Computed values

Formula  Theory  Result
palladium deposited at 0.5 monolayers per second on the (100) face of palladium at 480 K  VASP (PBE)  energy barrier for adatom migration on a terrace 0.737 eV; downward interlayer diffusion barrier 0.901 eV; log₁₀(N_isl/cm⁻²) 12.48; bare seed fraction at 1 ML 28.5 %; fraction of atoms incorporated into the seed layer by exchange 0.0 %
Au on Pd(100) at +2% strain, at 330 K and 0.05 ML/s  VASP (PBE)  energy barrier for adatom migration on a terrace 0.644 eV; downward interlayer diffusion barrier 0.518 eV; log₁₀(N_isl/cm⁻²) 12.81; bare seed fraction at 1 ML 3.81 %; fraction of atoms incorporated into the seed layer by exchange 0.2 %
Cu epilayer grown at 0.001 monolayers/s on a +2%-strained Cu(100) substrate held at 308 K  GGA-PBE  energy barrier for adatom migration on a terrace 0.589 eV; downward interlayer diffusion barrier 0.601 eV
Pd on Rh(100), at 450 K and 0.125 ML/s  VASP (PBE)  energy barrier for adatom migration on a terrace 0.694 eV; log₁₀(N_isl/cm⁻²) 12.23; bare seed fraction at 1 ML 9.11 %; fraction of atoms incorporated into the seed layer by exchange 0.0 %
rhodium deposited at 3 monolayers per second on the (100) face of rhodium at 640 K  GGA-PBE  energy barrier for adatom migration on a terrace 0.912 eV; downward interlayer diffusion barrier 1.21 eV
Ag grown on Pd(100) at 400 K with a deposition rate of 100 ML/s  GGA-PBE  energy barrier for adatom migration on a terrace 0.474 eV; downward interlayer diffusion barrier 0.468 eV